DFT results

TM predicts that Pb3CdSe4 (I4/mmm, tetragonal) has a strong-absorption edge at α = 10 × 10⁴ cm⁻¹ of 1.598 eV, a spectral reflectance at 589 nm of 55.05 %, a n(589 nm) of 5.550, a n(193 nm) of 1.297 and an optical extinction coefficient at a wavelength of 193 nm of 1.672. DFT (r2SCAN) predicts that rhombohedral Ba2BiSbO6 ((0001) in-plane biaxial strain of -1%) has a strong-absorption edge at α = 10 × 10⁴ cm⁻¹ of 3.321 eV, a spectral reflectance at 589 nm of 15.92 %, a n(589 nm) of 2.328, an optical extinction coefficient at a wavelength of 589 nm of 0.000, a n(193 nm) of 2.202 and an optical extinction coefficient at a wavelength of 193 nm of 0.808.